Computed values

[r2SCAN meta-GGA] cerium bismuth sulfide (Ce3Bi2S) [P-3m1]: ΔEf = -1.4 eV/atom
[r2SCAN+rVV10] In7GaTe4Se16 [I-4]: ΔEf = -0.5 eV/atom
[r2SCAN meta-GGA] beta-diplatinum silicide: ΔEf = -0.6 eV/atom [measured: Pt2Si (I4/mmm): formation enthalpy = -213 kJ/mol (298 K)]
[r2SCAN+rVV10] PbCuO2Cl [Cmcm]: ΔEf = -1.1 eV/atom
[r2SCANh] Sr16Y7Bi8MnO48 [P-1]: ΔEf = -2.6 eV/atom
[HSE06+D3] Mo7TeF48 [Immm]: ΔEf = -2.4 eV/atom
[r2SCAN meta-GGA] intermetallic Ir3Ag7 [Cmmm]: ΔEf = 0.4 eV/atom
[r2SCAN meta-GGA] iron aluminum silicide (Fe5AlSi4) [R-3m]: ΔEf = -0.3 eV/atom
[HSE06 hybrid DFT] AgCuZnGeTe4 [I-4]: ΔEf = -0.3 eV/atom
[r2SCAN meta-GGA] W23Rh48Ir [Pm]: ΔEf = -0.3 eV/atom
[r2SCAN meta-GGA] hafnium cobalt nitride (Hf4CoN2) [Cmcm]: ΔEf = -1.3 eV/atom
[r2SCAN meta-GGA] Ho5BTe4 [C2/m]: ΔEf = -1.4 eV/atom